Calculated properties

(2×2) oxygen-covered Ru(0001) surface (¼ ML in threefold hcp sites), reaction MoO2Cl2 → MoO2Cl* + Cl* at a full inhibitor layer of aniline (bound by aniline → C6H6N* + ½ H2; 4.0 per nm²), at a gas pressure of 10 Pa, in a 1.76 nm² simulation cell by transition-state theory on rev-vdW-DF2//r2SCAN+rVV10 (remark: not checked against measurements; from a constrained structure, not a true saddle; the inhibitors move aside, over an unknown barrier; the product can fall back, so it assumes a further step that takes 1 s; the top may be a constrained point on the way into the layer; with estimated vibrations) → log10 of the site-normalized net reaction rate in s⁻¹ at 250 °C, with competing channels neglected -17.1, log10 of the site-normalized net reaction rate in s⁻¹ at 400 °C, with competing channels neglected -16.2, log10 of the site-normalized net reaction rate in s⁻¹ at 550 °C, with competing channels neglected -15.7